* breyite (CaSiO3): LDA (remark: doubtful: it includes the strain energy of another functional's geometry) formation energy from the elements -3.39 eV per atom; vs experimental value: formation enthalpy = -390.9 kcal/mol, or -3.39 eV/atom (β-wollastonite)
* MoRuGe4 (No. 11): OFR2 (remark: doubtful: it includes the strain energy of another functional's geometry) formation energy from the elements -0.09 eV per atom
* SbAsO3 (No. 14), isolated sheet, 1L nanosheet: TM (remark: doubtful: it includes the strain energy of another functional's geometry) formation energy from the elements -1.32 eV per atom
* RbTlZn2Sb2 (No. 164): PBEsol formation energy from the elements -0.16 eV per atom
* Li6NCl3 (No. 164): r²SCAN formation energy from the elements -1.46 eV per atom
* Ta4V4Fe3Co (No. 125): MACE-MPA-0 (machine-learned potential) formation energy from the elements -0.07 eV per atom
* Hg4Si3GeS4 (No. 8): PBEsol formation energy from the elements -0.11 eV per atom
* Hf2Zn (No. 139): PET-OMat-S (machine-learned potential) formation energy from the elements -0.19 eV per atom
* EuZnSbF (P4/nmm): HSE06 (remark: doubtful: it includes the strain energy of another functional's geometry) formation energy from the elements -1.86 eV per atom
* Sn3SiAs4S4 (P1): r²SCAN+D3(BJ) formation energy from the elements -0.26 eV per atom
* HfAg3 (P4/nmm): PBEsol formation energy from the elements -0.04 eV per atom
* ThOI2 (R3m): r²SCAN+D3(BJ)-ATM formation energy from the elements -2.68 eV per atom; vs experimental value: ThOI2 (phase not stated): formation enthalpy = -1000.8 kJ/mol, or -2.5931 eV/atom (298.15 K)
* MgYPdAg (No. 216): PBEsol formation energy from the elements -0.53 eV per atom
* KRb3Ge2I8 (No. 38): PBEsol (remark: doubtful: it relaxed to a cell whose proportions differ from the given one's by over 8%) formation energy from the elements -1.16 eV per atom
* Ta2Co3Cu3 (Cm): r²SCAN (remark: doubtful: it includes the strain energy of another functional's geometry) formation energy from the elements 0.05 eV per atom
* Mg2TiGeN4 (No. 31): PBEsol formation energy from the elements -1.00 eV per atom
* MnAuZn2 (No. 119): PET-OMat-S (machine-learned potential) formation energy from the elements -0.10 eV per atom
* RbYIn2I6 (R3): HSE06 formation energy from the elements -1.26 eV per atom
* V3W5 (No. 123): PBEsol formation energy from the elements -0.10 eV per atom
* TiReMoS3Se3 (No. 8): LDA formation energy from the elements -0.92 eV per atom
* Sr5Ca (No. 123): vdW-DF2 (remark: doubtful: it includes the strain energy of another functional's geometry) formation energy from the elements 0.01 eV per atom
* BiAs3Se3O4 (No. 38): r²SCAN formation energy from the elements -0.49 eV per atom
* TiCr2TeS5 (No. 8): PET-OMat-S (machine-learned potential) (remark: doubtful: it includes the strain energy of another functional's geometry) formation energy from the elements -0.75 eV per atom
* InCu3O2 (No. 64): r²SCAN formation energy from the elements -0.51 eV per atom